DFT results

diamond cubic Si [Fd-3m], Ni on Si's site, charge -2, spin 1, about C3v symmetry, nucleus: Si with 4 Si at 2.36 Å, 5.9 Å from the atom with the most spin, mean of 6 alike by PBEsol on HSE06 geometries (remark: the isotropic part lacks core polarization) -> isotropic ²⁹Si hyperfine coupling a -17.0 MHz, axial ²⁹Si hyperfine coupling b (A∥ = a + 2b) -1.69 MHz